PBEsol gives TaNbTeSe7 (space group P1) a mean nearest-neighbour (NN) distance of selenium for a coordination number of 5 of 2.798 Å.